Calculated properties

formula  symmetry  functional  density of states within about 0.2 eV of the Fermi level [states/eV per atom]  mean Fermi velocity [10⁵ m/s]  spin polarisation near the Fermi level [%]  largest spin moment on one atom [μB]
rock salt TmAs  No. 225  LDA  5.767  0.611  -93.95  1.566